formula & functional & remark & reaction energy with each species adsorbed separately [eV] \\
\hline
reaction Ru(cyclo[C(CH2CH3)CCHCHCH])(EtCp)* → Ru(EtCp)* + cyclo[C(CH2CH3)CCHCHCH]* on Ru(10-15) & RPBE//rev-vdW-DF2 & this method puts whole depositions too far uphill & -0.02 \\
*MoO$_2$I$_2$ → *MoOI$_2$ + *O over Mo(110) & rev-vdW-DF2 & this method puts whole depositions too far uphill & -0.27 \\